Simulation summary

## Li3Sr (Fm-3m, #225)
PET-OMAD-S (machine-learned potential) results
θ_D^el: 94.74 K

## (10-10) CuCo surface (P-3m1, #164), 8.6 Å film
PBE results
electron work function: 4.13 eV

## V, film, in (110) orientation,, about 11 Å thick, with Mn for the outermost V
PBE results
electron work function: 4.39 eV

## WNbS2Se2 (P3m1, #156), P(S) center (next to 3 Nb), 1 in 8
PET-MAD-S 1.6 (machine-learned potential) results
remark: doubtful: it includes the strain energy of another functional's geometry
energy of substitution: 1.75 eV

## (100) marcasite-type RuAs2 surface (Pnnm, #58), 13.6 Å film
PBEsol results
surface formation energy: 2.29 J m-2

## (001) MoW2Si6 surface (Fmmm, #69), 6.8 Å film
PBE results
density of states N(E) averaged over approximately E_F ± 0.2 eV: 0.694 states/eV per atom

## ordered Mo0.5W0.5Se2 (P-6m2, #187), As(Se) center (next to 3 W), 1 in 16
PET-OMAD-S+D3(BJ) (machine-learned potential) results
energy of substitution: 1.06 eV

## BVCGe (R3m), sheet, 1 layer
PBE+D3(BJ) results
remark: doubtful
electron work function: 6.08 eV